Simulation summary

compound, space group, functional, result, lab value
Li6La4Se7, R-3m, r2SCAN+rVV10, density 4.93 g/cm^3; ΔE vs. competing phases 16 meV/atom; cohesive energy per atom 4.48 eV per atom; D(E_F) 0.22 per eV per atom, -
Y2SbO4(AsO4), P2/c, DFT-r2SCAN, density 5.72 g/cm^3; ΔE vs. competing phases 42 meV/atom; cohesive energy per atom 5.62 eV per atom, -
SrLa5BiS7, P1, DFT-r2SCAN, density 5.61 g/cm^3; ΔE vs. competing phases 55 meV/atom; cohesive energy per atom 5.46 eV per atom, -
Be15AlC8, F-43m, DFT-r2SCAN, density 2.53 g/cm^3; ΔE vs. competing phases 121 meV/atom; cohesive energy per atom 5.22 eV per atom; D(E_F) 0.05 per eV per atom, -
CaV2O6, C2/m, DFT-r2SCAN, density 3.10 g/cm^3; ΔE vs. competing phases -11 meV/atom; cohesive energy per atom 5.98 eV per atom, -
GaAl(H2S)BrCl5·H2O, P1, r2SCAN+rVV10, density 2.30 g/cm^3; cohesive energy per atom 3.34 eV per atom, -
Y4Rh3PtBiTe3, R3m, r2SCAN+rVV10, density 8.65 g/cm^3; ΔE vs. competing phases 32 meV/atom; cohesive energy per atom 5.44 eV per atom, -
Hg4Zn3Se2S5, C2, DFT-r2SCAN, density 6.55 g/cm^3; ΔE vs. competing phases 42 meV/atom; cohesive energy per atom 2.39 eV per atom, -
Rh6Sn5Bi, P31m, DFT-r2SCAN, density 10.02 g/cm^3; ΔE vs. competing phases 17 meV/atom; cohesive energy per atom 4.69 eV per atom; D(E_F) 0.35 per eV per atom, -
ZrNb2SnH6, I4/mmm, DFT-r2SCAN, density 6.75 g/cm^3; ΔE vs. competing phases 87 meV/atom; cohesive energy per atom 3.84 eV per atom; D(E_F) 0.28 per eV per atom, -
MgIn5Ga, Pbcm, DFT-r2SCAN, density 6.48 g/cm^3; cohesive energy per atom 2.37 eV per atom; D(E_F) 0.43 per eV per atom, -
ScMo(BO3)2, R-3, r2SCAN+U, density 4.25 g/cm^3; ΔE vs. competing phases 0 meV/atom, -
Zn3SiAs2Se2, P-4m2, r2SCAN+rVV10, density 5.06 g/cm^3; ΔE vs. competing phases 29 meV/atom; cohesive energy per atom 3.19 eV per atom, -
FeWO3N, P-1, r2SCAN+U, density 7.71 g/cm^3; ΔE vs. competing phases 123 meV/atom, -
Ti2FeNiSb2, I-42d, LAK, density 6.92 g/cm^3, -
PbSc3Te6, C2/m, DFT-PBEsol, density 5.77 g/cm^3; ΔE vs. competing phases 52 meV/atom; D(E_F) 0.22 per eV per atom, -
BaTa2O6, Fm-3m, DFT-r2SCAN, density 7.78 g/cm^3; ΔE vs. competing phases 76 meV/atom; cohesive energy per atom 7.10 eV per atom, "BaTa2O6 (hexagonal, P6/mmm): density = 7.65 g/cm³ (experimental density)"
Ba7Bi6InO21, R-3, DFT-r2SCAN, density 7.78 g/cm^3; ΔE vs. competing phases 17 meV/atom; cohesive energy per atom 4.59 eV per atom; D(E_F) 0.11 per eV per atom, -
Ba2CaWO6, R-3, r2SCAN+U, density 6.65 g/cm^3, -
D03 Ta3W, -, DFT-r2SCAN, density 17.36 g/cm^3; ΔE vs. competing phases 24 meV/atom; cohesive energy per atom 8.00 eV per atom; D(E_F) 0.98 per eV per atom, -
CaMgTe2, R-3m, r2SCAN+rVV10, density 4.59 g/cm^3; ΔE vs. competing phases 34 meV/atom; cohesive energy per atom 3.70 eV per atom, -
Cu3Ge, P63/mmc, DFT-r2SCAN, density 8.24 g/cm^3; ΔE vs. competing phases 92 meV/atom; cohesive energy per atom 3.80 eV per atom; D(E_F) 0.27 per eV per atom, -
Li4Bi3, Immm, DFT (LDA), density 7.30 g/cm^3; ΔE vs. competing phases 34 meV/atom; D(E_F) 0.29 per eV per atom, -
Rh2Sb, Fm-3m, DFT-r2SCAN, density 10.09 g/cm^3; ΔE vs. competing phases 0 meV/atom; D(E_F) 0.40 per eV per atom, -